Computed values

Within PBE0-D3(BJ) on r2SCAN+rVV10 geometries, one NO molecule in compacted amorphous SiO<sub>2</sub> (remark: not checked against measurements; the glass is a bond-switching model; the search can miss sites where the gas takes an electron or reacts; in some cells a lower path may be missing) is found to have a median E<sub>a</sub> for permeation (highest transition state on the easiest route through the glass vs. the free gas, n = 5 cells) of 1.72 eV and a median diffusion barrier over 5 cells (highest point on the lowest-barrier path through the glass, relative to the lowest-energy site) of 1.74 eV.